When Ni₂AlGe [P4/mmm] is calculated with AM05 (remark: doubtful: it includes the strain energy of another functional's geometry), the energy of mixing from NiAl and NiGe in the Pm-3m structure is -19.29 meV/atom.